Simulation summary

Calculations on Zn_Ge in orthorhombic CuGeO3 (1 in 8) with HSE06+D3(BJ) (remark: not the ground state; doubtful: it includes the strain energy of another functional's geometry) yield a substitution energy of 4.53 eV.